DFT results

r²SCAN run on Al2Fe3Si4 [#63] finished: Drude plasma energy ħΩ_p = 3.25 eV, Fermi velocity v_F (rms) = 5.53 ×10⁵ m/s, λ × ρ_0 = 26.5 ×10⁻¹⁶ Ω m², minimum plasma frequency = 1.04 eV, maximum Drude plasma frequency = 5.43 eV, ρλ along the most favorable axis = 9.65 ×10⁻¹⁶ Ω m²
r²SCAN with spin–orbit coupling run on ZrO2 [#62] finished: energy separation of the spin-split valence bands = 0.00 meV, valence-band linear Rashba/Dresselhaus spin-splitting coefficient = 0.00 eV Å, spin splitting Δ_CB = 0.00 meV, spin-splitting parameter α of the conduction band = 0.00 eV Å
r²SCAN run on NdLi3Sb2 [#164] finished: electric field gradient (EFG) V_zz at antimony nuclei = 1.00 ×10²¹ V/m², Sb-site field-gradient asymmetry parameter = 0.00, Sb quadrupolar coupling magnitude = 13.1 MHz, position of the highest-frequency peak in the antimony NQR spectrum = 3.92 MHz
r²SCAN+rVV10 run on C8H24FeN2Se10Sn4 [#82] finished: Fe atomic magnetic moment μ(Fe) = 3.35 μB
r²SCAN shifted to the HSE06 gap run on V2CeSrO8 [#119] finished: refractive index n (λ → ∞) = 2.14, optical dielectric constant = 4.56, index of refraction at 589 nm = 2.26, long-wavelength Δn = 0.202, birefringence (λ = 589 nm) = 0.229, Abbe number (ν_d) = 9.5
r²SCAN run on NbTi3B4 [#38] finished: elastic constant C11 = 544 GPa, elastic constant C12 = 102 GPa, elastic constant C13 = 83.2 GPa, elastic constant C22 = 451 GPa, elastic constant C23 = 122 GPa, elastic constant C33 = 459 GPa
r²SCAN run on MnCe2Li3S6 [#12] finished: electronic density of states at the Fermi level N(E_F) = 0.83 per eV per atom
r²SCAN run on PaCeS4 [#141] finished: average Bader charge of Ce = 1.93 e, average Bader charge of Pa = 2.38 e, average Bader charge of S = -1.08 e
r²SCAN run on La3Co3Au [P21/m] finished: average Bader charge of La = 1.16 e, average Bader charge of Co = -0.60 e, average Bader charge of Au = -1.68 e
r²SCAN+rVV10 run on EuRbPS4 [#11], 151Eu Mössbauer effect finished: isomer shift at Eu nuclei (EuF3 standard) = -12.7 mm/s, e²qQ for Eu = -11.34 mm/s, electric field gradient (EFG) V_zz at europium nuclei = -9.02 ×10²¹ V/m², Eu-site field-gradient asymmetry parameter = 0.41
r²SCAN+rVV10 run on Ag4SbSe4 [#12] finished: d_NN(Ag–Se) = 2.55 Å, d_NN(Sb–Se) = 2.81 Å
r²SCAN+rVV10 run on ZnPaBaP3 [#11] finished: V/N = 25.8 Å3/atom